{"compound": "VPd₃Cu₂ (101) surface", "space_group": "P4/mmm, No. 123", "system": "13.2 Å thick film", "method": "r²SCAN+SOC", "E_vac − EF [eV]": 4.5}
{"compound": "vanadium monoboride (VB)", "space_group": "Pnma, No. 62", "system": "(001) face, 6.4 Å thick film", "method": "HSE06", "E_vac − EF [eV]": 4.5}